Computed values

Al₂C₄Ta₅Zr in P-3m1, substitutional W on the Ta site (site 3 of 3), substitution level 1/20 / HISS / density of states N(E) averaged over approximately EF ± 0.4 eV: 0.188 states/eV per atom
MnFe2Co4Pd2 in P3m1 / GGA-PBEsol / density of states N(E) averaged over approximately EF ± 0.4 eV: 1.300 states/eV per atom / degree of spin polarisation around EF: -31.32 % / max. atomic spin moment ms: 2.653 Bohr magnetons